Computed values

We ran HSE06 on r²SCAN geometries on Se-substituted In2O3 (Ia-3, 4.17% of the O sublattice, dopant concentration 1.9×10²¹ cm⁻³) (periodic array of neutral dopants, at the undoped r2SCAN lattice, no spin-orbit coupling) (remark: not checked against measurements) and found that its shift of the valence band maximum on doping, referenced to the host atomic cores is -0.055 eV, its remaining spectral weight at the top of the valence band is 85 %, its percentage contribution of selenium to the valence band maximum (VBM) is 0.4 %, its CBM energy of the doped crystal relative to the pristine CBM, after alignment at the host cores is 0.162 eV, its remaining spectral weight at the bottom of the conduction band is 94 % and its Se share of the CB edge is 3.0 %.

When Zn2SnO4 (P4122) with Hf at 6.25% of the Sn positions and a dopant density of 7.7×10^20 cm^-3 (periodic array of neutral dopants, at the undoped r2SCAN lattice, no spin-orbit coupling) is calculated with r2SCAN meta-GGA (remark: not checked against measurements), the shift of the valence band maximum on doping, referenced to the host atomic cores is -0.005 eV, the remaining spectral weight at the top of the valence band is 99 %, the percentage contribution of hafnium to the valence band maximum (VBM) is 0.1 %, the CBM energy of the doped crystal relative to the pristine CBM, after alignment at the host cores is 0.074 eV, the remaining spectral weight at the bottom of the conduction band is 98 % and the Hf share of the CB edge is 0.5 %.

When InN (P63mc) with S on 6.25% of the N sites (2.0×10²¹ cm⁻³) (periodic array of neutral dopants, at the undoped r2SCAN lattice, no spin-orbit coupling) is calculated with HSE06 on r²SCAN geometries (remark: not checked against measurements), the shift of the valence band maximum on doping, referenced to the host atomic cores is -0.098 eV, the remaining spectral weight at the top of the valence band is 93 %, the percentage contribution of sulfur to the valence band maximum (VBM) is 1.5 %, the CBM energy of the doped crystal relative to the pristine CBM, after alignment at the host cores is -0.184 eV, the remaining spectral weight at the bottom of the conduction band is 96 % and the S share of the CB edge is 1.7 %.

When InP (F-43m) with Ga on 3.12% of the In sites (6.1×10²⁰ cm⁻³) (periodic array of neutral dopants, at the undoped r2SCAN+rVV10 lattice, no spin-orbit coupling) is calculated with HSE06 on r²SCAN geometries (remark: not checked against measurements), the shift of the valence band maximum on doping, referenced to the host atomic cores is -0.007 eV, the remaining spectral weight at the top of the valence band is 99 %, the percentage contribution of gallium to the valence band maximum (VBM) is 0.5 %, the CBM energy of the doped crystal relative to the pristine CBM, after alignment at the host cores is -0.029 eV, the remaining spectral weight at the bottom of the conduction band is 99 % and the Ga share of the CB edge is 2.0 %.

When AlP (space group F-43m) doped with C to 1.5×10²¹ cm⁻³ (6.25% substitution of Al) (periodic array of neutral dopants, at the undoped r2SCAN lattice, no spin-orbit coupling) is calculated with HSE06 on r²SCAN geometries (remark: not checked against measurements), the shift of the valence band maximum on doping, referenced to the host atomic cores is 0.069 eV, the remaining spectral weight at the top of the valence band is 94 %, the percentage contribution of carbon to the valence band maximum (VBM) is 1.0 %, the minority-spin VBM minus majority-spin VBM is 0.026 eV, the CBM energy of the doped crystal relative to the pristine CBM, after alignment at the host cores is 0.012 eV and the remaining spectral weight at the bottom of the conduction band is 93 %.

We ran r2SCAN meta-GGA on H-doped α-Ga2O3 (R-3c) with 4.17% of the O sites substituted (2.6×10²¹ cm⁻³) (periodic array of neutral dopants, at the undoped r2SCAN lattice, no spin-orbit coupling) (remark: not checked against measurements; its carriers are neither clearly free nor bound) and found that its shift of the valence band maximum on doping, referenced to the host atomic cores is -0.077 eV, its remaining spectral weight at the top of the valence band is 86 %, its percentage contribution of hydrogen to the valence band maximum (VBM) is 0.3 %, its CBM energy of the doped crystal relative to the pristine CBM, after alignment at the host cores is 0.324 eV, its remaining spectral weight at the bottom of the conduction band is 89 % and its H share of the CB edge is 2.8 %.

We ran r2SCAN meta-GGA on BP:Si (F-43m, N_Si = 6.7×10²⁰ cm⁻³, 1.56% of B sites) (periodic array of neutral dopants, at the undoped r2SCAN lattice, no spin-orbit coupling) (remark: not checked against measurements) and found that its shift of the valence band maximum on doping, referenced to the host atomic cores is -0.025 eV, its remaining spectral weight at the top of the valence band is 100 %, its percentage contribution of silicon to the valence band maximum (VBM) is 0.5 %, its CBM energy of the doped crystal relative to the pristine CBM, after alignment at the host cores is -0.072 eV, its remaining spectral weight at the bottom of the conduction band is 98 % and its Si share of the CB edge is 2.1 %.

When ZnSe (F-43m) with Ga on 6.25% of the Zn sites (1.4×10²¹ cm⁻³) (periodic array of neutral dopants, at the undoped r2SCAN lattice, no spin-orbit coupling) is calculated with r2SCAN meta-GGA (remark: not checked against measurements; its carriers are neither clearly free nor bound), the shift of the valence band maximum on doping, referenced to the host atomic cores is -0.034 eV, the remaining spectral weight at the top of the valence band is 99 %, the percentage contribution of gallium to the valence band maximum (VBM) is 0.5 % and the minority-spin VBM minus majority-spin VBM is 0.020 eV.

We ran LAK on r²SCAN geometries on SiGe:Se (F-43m, N_Se = 3.7×10²⁰ cm⁻³, 1.56% of Ge sites) (ordered alloy, periodic array of neutral dopants, at the undoped r2SCAN lattice, no spin-orbit coupling) (remark: not checked against measurements; its carriers are neither clearly free nor bound) and found that its shift of the valence band maximum on doping, referenced to the host atomic cores is -0.043 eV, its remaining spectral weight at the top of the valence band is 98 % and its percentage contribution of selenium to the valence band maximum (VBM) is 0.7 %.

When Si3Ge:Te (P-4m2, [Te] = 3.8×10²⁰ cm⁻³, 3.12% of Ge sites) (ordered alloy, periodic array of neutral dopants, at the undoped r2SCAN lattice, no spin-orbit coupling) is calculated with r2SCAN meta-GGA (remark: not checked against measurements), the shift of the valence band maximum on doping, referenced to the host atomic cores is -0.041 eV, the remaining spectral weight at the top of the valence band is 98 %, the percentage contribution of tellurium to the valence band maximum (VBM) is 1.1 %, the CBM energy of the doped crystal relative to the pristine CBM, after alignment at the host cores is -0.244 eV, the remaining spectral weight at the bottom of the conduction band is 72 % and the Te share of the CB edge is 10 %.

We ran TASK on r²SCAN+rVV10 geometries on Cl_S-doped HfS2 (P-3m1) at 1.04% site fraction, 3.1×10²⁰ Cl/cm³ (bulk layered crystal, periodic array of neutral dopants, at the undoped r2SCAN+rVV10 lattice, no spin-orbit coupling) (remark: not checked against measurements) and found that its shift of the valence band maximum on doping, referenced to the host atomic cores is -0.029 eV, its remaining spectral weight at the top of the valence band is 98 %, its percentage contribution of chlorine to the valence band maximum (VBM) is 0.2 %, its CBM energy of the doped crystal relative to the pristine CBM, after alignment at the host cores is -0.036 eV, its remaining spectral weight at the bottom of the conduction band is 80 % and its Cl share of the CB edge is 0.2 %.

We ran r2SCAN meta-GGA on 3C-SiC (F-43m) with Pb on 6.25% of the Si sites (3.0×10²¹ cm⁻³) (periodic array of neutral dopants, at the undoped r2SCAN lattice, no spin-orbit coupling) (remark: not checked against measurements) and found that its shift of the valence band maximum on doping, referenced to the host atomic cores is 0.046 eV, its remaining spectral weight at the top of the valence band is 81 %, its percentage contribution of lead to the valence band maximum (VBM) is 6.3 %, its CBM energy of the doped crystal relative to the pristine CBM, after alignment at the host cores is 0.123 eV, its remaining spectral weight at the bottom of the conduction band is 91 % and its Pb share of the CB edge is 6.2 %.

We ran HSE06 on r²SCAN geometries on Zn2SnO4 (P4122) with Sb on 12.5% of the Zn sites (3.1×10²¹ cm⁻³) (periodic array of neutral dopants, site beside 4 O, at the undoped r2SCAN lattice, site symmetry 2, no spin-orbit coupling) (remark: not checked against measurements; its carriers are neither clearly free nor bound) and found that its shift of the valence band maximum on doping, referenced to the host atomic cores is -0.077 eV, its remaining spectral weight at the top of the valence band is 84 % and its percentage contribution of antimony to the valence band maximum (VBM) is 0.5 %.

When InGaZnO4 (R3m) with Ge on 11.1% of the Zn sites (1.4×10²¹ cm⁻³) (crystal with Ga and Zn in separate layers, periodic array of neutral dopants, at the undoped r2SCAN lattice, site symmetry m, no spin-orbit coupling) is calculated with r2SCAN meta-GGA (remark: not checked against measurements), the shift of the valence band maximum on doping, referenced to the host atomic cores is -0.165 eV, the remaining spectral weight at the top of the valence band is 71 %, the percentage contribution of germanium to the valence band maximum (VBM) is 0.1 %, the CBM energy of the doped crystal relative to the pristine CBM, after alignment at the host cores is -0.191 eV, the remaining spectral weight at the bottom of the conduction band is 97 % and the Ge share of the CB edge is 2.2 %.

We ran LAK on r²SCAN geometries on substitutionally Cl-doped MgZnO2 (Pmc21, 3.12% of O sites, 1.3×10²¹ cm⁻³) (ordered alloy, periodic array of neutral dopants, site beside 2 Mg and 2 Zn, at the undoped r2SCAN lattice, site symmetry m, no spin-orbit coupling) (remark: not checked against measurements; another form is close in energy, and other methods may prefer it) and found that its shift of the valence band maximum on doping, referenced to the host atomic cores is -0.048 eV, its remaining spectral weight at the top of the valence band is 92 %, its percentage contribution of chlorine to the valence band maximum (VBM) is 0.3 %, its CBM energy of the doped crystal relative to the pristine CBM, after alignment at the host cores is 0.025 eV, its remaining spectral weight at the bottom of the conduction band is 98 % and its Cl share of the CB edge is 1.5 %.